DFT results

Q: What does r2SCAN meta-GGA give for an In atom (bonded to 6 O; 3.85 Å from the defect) at interstitial H (charge -1; as H on metal; nearest metals In at 1.7 Å, Zn at 3.2 Å, Ga at 3.4 Å, Ga at 3.7 Å and Zn at 3.8 Å) in low-density amorphous InGaZnO4 (4.75 g/cm³) (remark: such values missed their lab check, which had only other elements; a learned potential made the glass; usually not the lowest form at this charge)?
A: The indium-115 quadrupolar coupling C_Q is 384 MHz and the η_Q is 0.64.